a-Si–N (42.9 at.% Si and 57.1 at.% N), Fe interstitial, mean over sites | HSE06 (remark: this method missed its lab check in oxides; a learned potential made the glass) | E$_{t}$ − E$_{V}$, vertical transition +3 → +2 0.16 eV | vertical defect level below E$_{c}$, charge state +3 to +2 4.00 eV | E$_{t}$ − E$_{V}$, vertical transition +2 → +1 2.68 eV | vertical defect level below E$_{c}$, charge state +2 to +1 1.53 eV | E$_{t}$ − E$_{V}$, vertical transition +1 → +2 0.60 eV | vertical defect level below E$_{c}$, charge state +1 to +2 3.61 eV
a-Ge$_{5}$Sb$_{26}$Te$_{69}$ | r2SCAN+rVV10 (remark: a learned potential made the glass) | harmonic lattice specific heat C$_{V}$ at 100 K 0.172 kJ/(kg K) | harmonic lattice specific heat C$_{V}$ at 150 K 0.187 kJ/(kg K) | harmonic lattice specific heat C$_{V}$ at 200 K 0.193 kJ/(kg K) | harmonic lattice specific heat C$_{V}$ at 250 K 0.196 kJ/(kg K) | harmonic lattice specific heat C$_{V}$ at 300 K 0.198 kJ/(kg K) | harmonic lattice specific heat C$_{V}$ at 400 K 0.200 kJ/(kg K)
B$_{20}$Fe$_{51}$Nb$_{11}$Ni$_{18}$ metallic glass | r2SCAN (remark: a learned potential made the glass) | density d 7.72 g cm⁻³
amorphous B46Si31Zr23 oxide | r2SCAN+rVV10 (remark: a learned potential made the glass) | harmonic lattice specific heat C$_{V}$ at 100 K 0.249 kJ/(kg K) | harmonic lattice specific heat C$_{V}$ at 150 K 0.377 kJ/(kg K) | harmonic lattice specific heat C$_{V}$ at 200 K 0.484 kJ/(kg K) | harmonic lattice specific heat C$_{V}$ at 250 K 0.575 kJ/(kg K) | harmonic lattice specific heat C$_{V}$ at 300 K 0.651 kJ/(kg K) | harmonic lattice specific heat C$_{V}$ at 400 K 0.768 kJ/(kg K)